Calculated properties

- sodium trisilicate (Na2Si3O7) [C2/c]: DFT (r2SCAN) K/G 1.51, longitudinal wave speed cL 7.97 km/s, shear wave velocity 4.73 km/s, average sound velocity 5.23 km/s, Debye temp. 720 K, minimum lattice contribution to the thermal conductivity 2.1 W/m-K
- Ta2Pt [Fmmm]: DFT (r2SCAN) (remark: metallic, and in good metals electrons carry most of the heat) K/G 4.35, longitudinal wave speed cL 4.14 km/s, shear wave velocity 1.74 km/s, average sound velocity 1.96 km/s, Debye temp. 228 K, minimum lattice contribution to the thermal conductivity 0.64 W/m-K
- CaFe2Al2B [P4/mmm]: DFT (r2SCAN) (remark: metallic, and in good metals electrons carry most of the heat) K/G 1.23, longitudinal wave speed cL 6.88 km/s, shear wave velocity 4.30 km/s, average sound velocity 4.74 km/s, Debye temp. 570 K, minimum lattice contribution to the thermal conductivity 1.4 W/m-K
- FeCo2Sn3 [Pmma]: DFT (r2SCAN) (remark: metallic, and in good metals electrons carry most of the heat) K/G 1.93, longitudinal wave speed cL 4.53 km/s, shear wave velocity 2.51 km/s, average sound velocity 2.79 km/s, Debye temp. 320 K, minimum lattice contribution to the thermal conductivity 0.79 W/m-K